Simulation summary

## SiH2I2* dissociation into SiHI2* and H* on the Si-terminated (112) surface of tetragonal MoSi2 with 6.5 preadsorbed Br atoms per nm², simulation cell of 1.24 nm² in the surface plane
RPBE//rev-vdW-DF2 results
remark: not checked against measurements; the surface itself rearranges; the layer rearranges into a higher form than its reference, and a lower one may exist; the layer has a lower arrangement that the search missed
reaction energy (each species adsorbed separately): 1.07 eV